DFT results

crystal & space group & method & remark & alloy formation enthalpy from the Cm parent compounds Bi$_{3}$SbS$_{2}$Te$_{4}$ and Bi$_{3}$SbS$_{2}$Se$_{4}$ [meV/atom] \\
\hline
Bi3SbS2TeSe3 & Cm & HSE06+D3(BJ) & doubtful: it includes the strain energy of another functional's geometry & -10.56 \\